| Formula | Symmetry | Functional | Result |
|---|---|---|---|
| CoTi3Se6 | R-3 | HSE06 hybrid DFT | calculated bandgap 0.26 eV |
| MoV3 | Fm-3m | r2SCAN meta-GGA | reflectivity (450 nm) 55 %; reflectivity (550 nm) 58 %; reflectivity (633 nm) 58 %; reflectivity (650 nm) 58 % |
| AsZr2 | I4/mmm | r2SCAN meta-GGA | mean Bader basin volume V_Bader of Zr 16.8 Å^3; mean Bader basin volume V_Bader of As 25.5 Å^3 |
| TiCoRuZn | P4mm | r2SCAN meta-GGA | principal component of the electric field gradient at the zinc site -0.17 ×10²¹ V/m²; quadrupole asymmetry parameter for zinc 0.00; magnitude of e²qQ/h at the Zn site 0.512 MHz; highest nuclear quadrupole resonance frequency of zinc 0.154 MHz |